Ti2Rh3Al (P-3m1) by DFT-r2SCAN -> states at the Fermi level 0.79 per eV per atom